DFT results

Crystal & Space group & Theory & Remark & Result \\
\hline
Lu$_{2}$S$_{2}$Te & Immm & PBEsol & - & K$_{0}$ 51 GPa \\
TaNO & C2/m & r2SCAN & doubtful & effective mass of electrons 1.19 m0 \\
Pt$_{10}$PbSi & Pmmm & PET-MAD-S 1.6 (machine-learned potential) & - & G$_{Hill}$ 38.58 GPa; modulus of elasticity (Hill average) 108.7 GPa; Poisson's ratio from the Hill-averaged bulk and shear moduli 0.408; longitudinal acoustic velocity (polycrystalline average) 3.603 km s⁻¹; speed of sound (shear waves, polycrystal) 1.418 km s⁻¹; Θ$_{D}$ (elastic) 190.8 K \\
Ga$_{2}$Al$_{4}$Sb$_{3}$As$_{3}$ & P3m1 & PBEsol & - & volume 25.7 Å^3/atom \\